{"formula": "MnCoGa", "sg": "No. 156", "xc": "DFT (r2SCAN)", "mean surface energy of the equilibrium shape [J/m²]": 1.75, "flatness of the equilibrium shape": 1.028, "elongation of the equilibrium shape": 1, "sphericity of the equilibrium shape": 0.96, "formation energy of a 5 nm particle [eV per atom]": -0.020}
{"formula": "HgIn4Te3", "sg": "P-43m", "xc": "r²SCAN+rVV10", "mean surface energy of the equilibrium shape [J/m²]": 0.326, "flatness of the equilibrium shape": 1, "elongation of the equilibrium shape": 1, "sphericity of the equilibrium shape": 0.93, "formation energy of a 5 nm particle [eV per atom]": -0.111}
{"formula": "KAuO", "sg": "No. 139", "xc": "DFT (r2SCAN)", "mean surface energy of the equilibrium shape [J/m²]": 0.28, "share of the equilibrium shape on its main form of face [%]": 69, "flatness of the equilibrium shape": 1, "elongation of the equilibrium shape": 1.15, "sphericity of the equilibrium shape": 0.812, "formation energy of a 5 nm particle [eV per atom]": -0.903}
{"formula": "ScTi2N3", "sg": "No. 164", "xc": "DFT-PBEsol", "mean surface energy of the equilibrium shape [J/m²]": 1.473, "share of the equilibrium shape on its main form of face [%]": 100, "flatness of the equilibrium shape": 1, "elongation of the equilibrium shape": 1, "sphericity of the equilibrium shape": 0.81, "formation energy of a 5 nm particle [eV per atom]": -1.846}
{"formula": "GaSiO3", "sg": "No. 15", "xc": "DFT (r2SCAN)", "remark": "with most of the surface rearranged", "mean surface energy of the equilibrium shape [J/m²]": 0.11, "share of the equilibrium shape on its main form of face [%]": 56, "flatness of the equilibrium shape": 2.43, "elongation of the equilibrium shape": 1.2, "sphericity of the equilibrium shape": 0.71, "formation energy of a 5 nm particle [eV per atom]": -2.309}
{"formula": "TaNb4W4", "sg": "I4/mmm", "xc": "DFT (r2SCAN)", "mean surface energy of the equilibrium shape [J/m²]": 2.89, "flatness of the equilibrium shape": 1.1, "elongation of the equilibrium shape": 1, "formation energy of a 5 nm particle [eV per atom]": 0.341}